MoOCl4* + B* → MoOCl3* + BCl* on Mo(110) was studied in rev-vdW-DF2 (remark: the barrier may be far too high, as the path may not begin at the reactant's lowest pose), where its stretched Mo-Cl bond length in the TS geometry (bond breaking) equals 2.77 Å, its d_TS(Cl-B), forming bond equals 2.19 Å, its magnitude of the TS imaginary frequency with the slab atoms held fixed equals 216 cm^-1, its total net Bader charge of the adsorbed species in the TS geometry equals -2.57 e and its zero-point energy correction to the forward activation energy equals -0.02 eV.

The reaction MoO2Cl2 → MoO2Cl* + Cl* (dissociative adsorption) on adsorbate-free Cu(110) (1.08 nm² simulation cell) was studied in r²SCAN+rVV10 (remark: this method missed its lab check on barriers; no saddle was found), where its E_a from the start of the path equals 0.00 eV.